Calculated properties

Formula & System & Method & Remark & Si 2p binding-energy shift from the defect-free crystal in the initial-state approximation (average of 4 atoms 2.6 Å from the defect center) [eV] & Si 2p binding-energy shift from the defect-free crystal in the initial-state approximation (average of 12 atoms 3.9 Å from the defect center) [eV] \\
\hline
elemental silicon & Te substitutional, charge +2 & r2SCAN & such values missed their lab check; one k-point can split like atoms by about 0.3 eV; the frozen core may make Si's shifts 10 to 20% too large & 1.33 & 0.63 \\